First-principles data

Nb3Ti5Si8 (space group Cmmm, No. 65) by DFT-PBE => density of states within about 0.4 eV of the Fermi energy 0.612 states/eV per atom